C10H12O3N2 in P1 by r2SCAN+rVV10 → number of electrons in occupied 2p states per N atom 3.6, occupied N 2p band center relative to the valence band maximum -4.56 eV
Cs2KCrBr6 in Fm-3m by r2SCAN+U+rVV10 → number of electrons in occupied 5p states per Cs atom 6.0, occupied Cs 5p band center relative to the valence band maximum -6.70 eV, number of electrons in occupied 3p states per K atom 6.0, occupied K 3p band center relative to the valence band maximum -12.05 eV, number of electrons in occupied 3d states per Cr atom 4.5, occupied Cr 3d band center relative to the valence band maximum -2.08 eV
Cu2ZnO4 in P-1 by r²SCAN → number of electrons in occupied 3d states per Cu atom 9.0, occupied Cu 3d band center relative to the valence band maximum -3.13 eV, number of electrons in occupied 3d states per Zn atom 9.9, occupied Zn 3d band center relative to the valence band maximum -4.88 eV, number of electrons in occupied 2p states per O atom 5.0, occupied O 2p band center relative to the valence band maximum -3.45 eV
La6Ge2Te3Se in C2/m by r2SCAN+rVV10 → number of electrons in occupied 5d states per La atom 2.0, EF-referenced center of mass of the occupied La 5d partial DOS -2.67 eV, number of electrons in occupied 4f states per La atom 0.2, EF-referenced center of mass of the occupied La 4f partial DOS -1.99 eV, number of electrons in occupied 4s states per Ge atom 1.3, EF-referenced center of mass of the occupied Ge 4s partial DOS -7.65 eV
Rb2Sc2NpSe6 in C2/m by r2SCAN+rVV10 → number of electrons in occupied 4p states per Se atom 4.7, occupied Se 4p band center relative to the valence band maximum -1.67 eV
kalsilite (KAlSiO4) in P63 by r²SCAN → number of electrons in occupied 2p states per O atom 5.2, occupied O 2p band center relative to the valence band maximum -2.36 eV
TlTaOI4 in C2 by r2SCAN+rVV10 → number of electrons in occupied 6s states per Tl atom 1.9, occupied Tl 6s band center relative to the valence band maximum -4.28 eV, number of electrons in occupied 6p states per Tl atom 0.8, occupied Tl 6p band center relative to the valence band maximum -2.49 eV, number of electrons in occupied 5d states per Ta atom 2.9, occupied Ta 5d band center relative to the valence band maximum -3.55 eV
WNiRhPt in I-4m2 by r²SCAN → number of electrons in occupied 5d states per W atom 4.8, EF-referenced center of mass of the occupied W 5d partial DOS -3.60 eV, number of electrons in occupied 3d states per Ni atom 8.8, EF-referenced center of mass of the occupied Ni 3d partial DOS -1.77 eV, number of electrons in occupied 4d states per Rh atom 8.2, EF-referenced center of mass of the occupied Rh 4d partial DOS -3.30 eV
BaPt5Sn2 in Immm by r²SCAN → number of electrons in occupied 5p states per Sn atom 2.7, EF-referenced center of mass of the occupied Sn 5p partial DOS -4.05 eV
dittmarite-type NH4MnPO4·H2O by r2SCAN+U+rVV10 → number of electrons in occupied 2p states per N atom 4.2, occupied N 2p band center relative to the valence band maximum -8.43 eV, number of electrons in occupied 1s states per H atom 0.4, occupied H 1s band center relative to the valence band maximum -8.59 eV, number of electrons in occupied 3d states per Mn atom 5.2, occupied Mn 3d band center relative to the valence band maximum -2.04 eV
Sr3LaMg4 in P4/mmm by r²SCAN → number of electrons in occupied 5d states per La atom 2.9, EF-referenced center of mass of the occupied La 5d partial DOS -1.10 eV, number of electrons in occupied 4f states per La atom 0.1, EF-referenced center of mass of the occupied La 4f partial DOS -0.53 eV
YAg2Ga2 in I4/mmm by r²SCAN → number of electrons in occupied 4p states per Ga atom 2.6, EF-referenced center of mass of the occupied Ga 4p partial DOS -2.67 eV
Mg6Ga5Ge in Cmmm by r²SCAN → number of electrons in occupied 4s states per Ga atom 1.5, EF-referenced center of mass of the occupied Ga 4s partial DOS -6.04 eV, number of electrons in occupied 4p states per Ga atom 2.8, EF-referenced center of mass of the occupied Ga 4p partial DOS -3.15 eV, number of electrons in occupied 4s states per Ge atom 1.7, EF-referenced center of mass of the occupied Ge 4s partial DOS -8.26 eV
VWRh6 in P4/mmm by r²SCAN → number of electrons in occupied 3d states per V atom 3.7, EF-referenced center of mass of the occupied V 3d partial DOS -2.57 eV, number of electrons in occupied 5d states per W atom 4.7, EF-referenced center of mass of the occupied W 5d partial DOS -3.78 eV, number of electrons in occupied 4d states per Rh atom 8.2, EF-referenced center of mass of the occupied Rh 4d partial DOS -3.38 eV
Fr4CuSb2Cl12 in C2/m by r2SCAN+rVV10 → number of electrons in occupied 3d states per Cu atom 9.5, EF-referenced center of mass of the occupied Cu 3d partial DOS -1.98 eV, number of electrons in occupied 5s states per Sb atom 1.9, EF-referenced center of mass of the occupied Sb 5s partial DOS -8.12 eV, number of electrons in occupied 5p states per Sb atom 2.0, number of electrons in occupied 3p states per Cl atom 5.5
CoSbP in Pbca by r²SCAN → number of electrons in occupied 3d states per Co atom 8.0, occupied Co 3d band center relative to the valence band maximum -1.96 eV, number of electrons in occupied 5s states per Sb atom 1.7, occupied Sb 5s band center relative to the valence band maximum -9.11 eV, number of electrons in occupied 5p states per Sb atom 3.2, occupied Sb 5p band center relative to the valence band maximum -3.42 eV